Formula & Space group & Case & Method & Result \\
\hline
Zr$_{3}$TaCo$_{8}$ & No. 160 & - & DFT (r2SCAN) & C11 288 GPa; C12 133 GPa; C13 119 GPa; C33 310 GPa; C44 73.4 GPa; C14 -14.2 GPa \\
Hf3Se4 & C2/m & - & DFT (r2SCAN) & unscreened intraband plasma energy 2.43 eV; minimum unscreened plasma energy over polarizations 1.47 eV; lowest volume plasmon energy E$_{p}$ 2.10 eV; spectral width of the transmission window above the plasmon 0.00 eV; opaque-surface solar absorptance α$_{sol}$ 58 %; visible transmittance T$_{vis}$ at a film thickness of 10 nm 63 % \\
RbCuSe4 & P212121 & - & r²SCAN+rVV10 & theoretical direct band gap 1.20 eV \\
ordered Mg$_{1.5}$Zn$_{3.5}$Pd & No. 166 & - & DFT (r2SCAN) & volume 16.0 Å³/atom \\
C14H15NOS & Pc & - & r²SCAN+rVV10 & electron effective mass m* 2.90 m0 \\
Rb$_{2}$Tl$_{3}$InBr$_{6}$ & No. 12 & - & r²SCAN+SOC & valence-band spin-splitting energy 0.00 meV; spin-splitting coefficient α$_{VB}$ 0.00 eV Å; conduction-electron spin splitting 0.00 meV; coefficient α of the linear-in-k spin splitting in the conduction band 0.00 eV Å \\
BaYAgS$_{3}$ & No. 11 & - & r²SCAN+rVV10 & energy separation between the two highest valence bands 0.27 eV \\
NiRh$_{3}$Ga$_{4}$ & No. 69 & - & DFT (r2SCAN) & Ga 4p PDOS per atom integrated over occupied states 2.1; gallium 4p band centre (filled states only, Fermi level at zero) -4.81 eV \\
AgBiO$_{3}$ & No. 65 & - & DFT (r2SCAN) & ⟨q$_{Bader}$⟩(Ag) 0.97 e; ⟨q$_{Bader}$⟩(Bi) 2.21 e; ⟨q$_{Bader}$⟩(O) -1.06 e \\
Ba$_{3}$V$_{2}$S$_{8}$ & No. 166 & - & r²SCAN+rVV10 & m$_{e}$* (∥ ab) 2.5 m0; c-axis electron effective mass 2.2 m0 \\
Sr$_{10}$TiRu$_{4}$O$_{20}$ & No. 139 & - & DFT (r2SCAN) & magnetic moment per atom 0.00 μB per atom \\
SrHgCd & P-6m2 & - & DFT (r2SCAN) & Fermi-level DOS projected onto Sr 4d orbitals (per eV per Sr atom) 0.86; Fermi-level DOS projected onto Hg 5d orbitals (per eV per Hg atom) 0.011; Fermi-level DOS projected onto Cd 4d orbitals (per eV per Cd atom) 0.005 \\
InCr2S4 & Fd-3m & - & DFT (r2SCAN) & Fermi-level DOS projected onto In 5s orbitals (per eV per In atom) 0.13; Fermi-level DOS projected onto In 5p orbitals (per eV per In atom) 0.15; Fermi-level DOS projected onto Cr 3d orbitals (per eV per Cr atom) 0.57; Fermi-level DOS projected onto S 3p orbitals (per eV per S atom) 0.13 \\
As2 K3 Lu1 & #72 & - & r²SCAN+rVV10 & c-axis electron effective mass 0.29 m0; m$_{e}$* along a 0.36 m0; effective mass of electrons along the crystallographic b axis 0.41 m0 \\
YIrBN & No. 129 & - & DFT (r2SCAN) & DOS at E$_{F}$ with SOC 0.15 per eV per atom; cohesive energy with SOC 6.65 eV/atom \\
MnGa$_{2}$Br$_{8}$ & No. 12 & - & r²SCAN+U+rVV10 & Mn 3d PDOS per atom integrated over occupied states 5.2; VBM-referenced center of mass of the occupied Mn 3d partial DOS -3.16 eV; Ga 4s PDOS per atom integrated over occupied states 1.0; VBM-referenced center of mass of the occupied Ga 4s partial DOS -7.31 eV; Ga 4p PDOS per atom integrated over occupied states 1.6; Br 4p PDOS per atom integrated over occupied states 5.3 \\
Zn$_{2}$CoF$_{6}$ & No. 146 & - & r²SCAN+U shifted to the HSE06 gap & absorption threshold for vertical transitions at α = 1 μm⁻¹ 6.03 eV; theoretical onset energy in excess of the band gap E$_{g}$ 1.56 eV; absorption threshold for vertical transitions at α = 10 μm⁻¹ 7.29 eV; absorption coefficient at 589 nm from direct transitions 0.00 per μm; limiting efficiency of a 0.5-micrometre-thick solar cell based on the direct absorption spectrum 0.0 % \\
La6SbS5 & C2/m & - & r²SCAN+rVV10 & NN La–S separation 2.87 Å; NN La–Sb separation 3.12 Å \\
Zr$_{5}$Sn$_{3}$Ge & No. 193 & - & DFT (r2SCAN) & interband contribution to ε$_{2}$ at 0.5 eV 37; interband contribution to ε$_{2}$ at 0.75 eV 28; interband contribution to ε$_{2}$ at 1 eV 24; interband contribution to ε$_{2}$ at 1.25 eV 19; interband contribution to ε$_{2}$ at 1.5 eV 21; interband contribution to ε$_{2}$ at 2 eV 22 \\
C11H13N5 & C2/c & - & r²SCAN+rVV10 & ⟨q$_{Bader}$⟩(C) 0.43 e; ⟨q$_{Bader}$⟩(H) 0.11 e; ⟨q$_{Bader}$⟩(N) -1.24 e \\
AgRuH2Cl8 & P-1 & 99Ru Mössbauer spectrum & r²SCAN+rVV10 & Ru isomer shift relative to Ru metal -0.22 mm/s; Ru Mössbauer quadrupole coupling constant e²qQ 0.27 mm/s; electric field gradient V$_{zz}$ at Ru 3.48 ×10²¹ V/m²; electric field gradient asymmetry η at the ruthenium nucleus 0.42 \\
Eu$_{2}$RuRh$_{4}$B$_{4}$ & No. 69 & - & DFT (r2SCAN) & magnetic moment at the Eu site 6.65 μ_B; magnetic moment at the Ru site -0.13 μ_B \\
P-AuBr & - & - & r²SCAN+rVV10 & electron effective mass m* 0.67 m0 \\
V$_{3}$O$_{5}$F & No. 6 & - & r²SCAN+U & NN V–O separation 1.73 Å; NN V–F separation 2.01 Å \\